Q: What does transition-state theory on r2SCAN+rVV10 give for the etch step (*Ge)(*Si)(*SiH)SiF + HF(g) + H2O(g) → (*Ge)(*Si)SiF2 + *SiH2 + H2O(g) (HF breaking the Si-Si dimer bond, with H2O as the proton's relay; Ge in place of one of the site's Si neighbours) on Si(100) 2×1 with both atoms of every dimer bearing one H (1.18 nm² cell) (remark: this method missed its lab check on barriers)?
A: The log10 k<sub>ads</sub>→TS (s⁻¹) at 25 °C, adsorbed state as reactant is -4.7, the log10 k<sub>ads</sub>→TS (s⁻¹) at 250 °C, adsorbed state as reactant is 2.0 and the log10 k<sub>ads</sub>→TS (s⁻¹) at 600 °C, adsorbed state as reactant is 5.6.

Q: What does transition-state theory on ωB97M-V//r2SCAN+rVV10 give for the etch step *Ga + *OH + HF(g) + HF(g) → *Ga-F + HF(g) + H2O(g) (HF turning OH into H2O, with a second HF as the proton's relay) on GaAs(110), with one OH on each top Ga and one H on each top As (1.35 nm² cell) (remark: not checked against measurements; the products lie above the transition state; the surface is metastable, as it has a lower form)?
A: The log10 k<sub>ads</sub>→TS (s⁻¹) at 25 °C, adsorbed state as reactant is 9.7, the log10 k<sub>ads</sub>→TS (s⁻¹) at 250 °C, adsorbed state as reactant is 10.5 and the log10 k<sub>ads</sub>→TS (s⁻¹) at 600 °C, adsorbed state as reactant is 10.9.

Q: What does transition-state theory on rev-vdW-DF2//r2SCAN+rVV10 give for the reaction H2O(g) → OH* + H* (dissociative adsorption) at the two atoms of one dimer (bare Ge and bare Ge) on clean Si(001)-2×1 (2.36 nm² cell) (remark: r2SCAN+rVV10 missed its lab check on barriers; the adsorbed state is at another site)?
A: The log10 k<sub>ads</sub>→TS (k in s⁻¹) at 400 °C is 5.6, the log10 k<sub>ads</sub>→TS (k in s⁻¹) at 600 °C is 7.2, the log10 k<sub>ads</sub>→TS (k in s⁻¹) at 800 °C is 8.2 and the log10 k<sub>ads</sub>→TS (k in s⁻¹) at 1000 °C is 8.9.

Q: What does transition-state theory on rev-vdW-DF2//r2SCAN+rVV10 give for the reaction SiH3CH3(g) → SiH2CH3* + H* (dissociative adsorption) at the two atoms of one dimer (bare Si and bare Si) on clean Si(001)-2×1 with a single As atom immediately beneath the site (2.36 nm² cell) (remark: r2SCAN+rVV10 missed its lab check on barriers; its electronic state is in doubt)?
A: The log10 k<sub>ads</sub>→TS (k in s⁻¹) at 400 °C is 9.2, the log10 k<sub>ads</sub>→TS (k in s⁻¹) at 600 °C is 9.9, the log10 k<sub>ads</sub>→TS (k in s⁻¹) at 800 °C is 10.3 and the log10 k<sub>ads</sub>→TS (k in s⁻¹) at 1000 °C is 10.6.

Q: What does transition-state theory on HSE06-D3(BJ)//r2SCAN+rVV10 give for the reaction H* + H* → H2(g) (recombinative desorption) at two bonded surface atoms (Ga-H and N-H) on otherwise clean GaN(10-10) at ε<sub>∥</sub> = −3.0% (1.24 nm² cell) (remark: r2SCAN+rVV10 missed its lab check on barriers)?
A: The log k (base 10, s⁻¹), 700 °C is 0.4, the log k (base 10, s⁻¹), 900 °C is 2.7 and the log k (base 10, s⁻¹), 1100 °C is 4.3.

Q: What does transition-state theory on r2SCAN+rVV10 give for the reaction CH3* + H* → CH4(g) (recombinative desorption) at two neighbouring top atoms (Ga-CH3 and Ga-H) on otherwise H-terminated GaN(0001) with one In atom substituted at the nearest equivalent top-layer site not bonded to the reaction site (H on three top atoms in four, 1.05 nm² cell) (remark: this method missed its lab check on barriers)?
A: The log k (base 10, s⁻¹), 700 °C is 0.0, the log k (base 10, s⁻¹), 900 °C is 2.2 and the log k (base 10, s⁻¹), 1100 °C is 3.8.

Q: What does transition-state theory on rev-vdW-DF2//r2SCAN+rVV10 give for the reaction NH2* + H* → NH* + H2(g) (elimination from an adsorbed fragment; the group's H leaves with the other site's H) at two neighbouring top atoms (Al-NH2 and Al-H) on H/AlN(0001), with the reaction site excluded from the H coverage (H on three top atoms in four, 1.00 nm² cell) (remark: not checked against measurements; the surface rearranged as it relaxed)?
A: The log k (base 10, s⁻¹), 1100 °C is 8.5, the log k (base 10, s⁻¹), 1350 °C is 9.2 and the log k (base 10, s⁻¹), 1600 °C is 9.7.

Q: What does transition-state theory on r2SCAN+rVV10 give for the reaction O-H* + BCl3 → O-BCl2* + HCl (first ligand exchange) on hydroxylated monoclinic-phase ZrO<sub>2</sub> (-111), bridging OH site density 4.5 per nm² (1.33 nm² cell) (remark: this method missed its lab check on barriers)?
A: The log10 k<sub>ads</sub>→TS (k in s⁻¹) at 100 °C is -2.7, the log10 k<sub>ads</sub>→TS (k in s⁻¹) at 200 °C is 0.5, the log10 k<sub>ads</sub>→TS (k in s⁻¹) at 300 °C is 2.6 and the log10 k<sub>ads</sub>→TS (k in s⁻¹) at 400 °C is 4.1.